Computed values

When Co9MoTa2 [P4/mmm] is calculated with DFT-r2SCAN, the nearest neighbours (Co–Co) is 2.50 Å, the nearest neighbours (Mo–Co) is 2.50 Å and the nearest neighbours (Ta–Co) is 2.55 Å.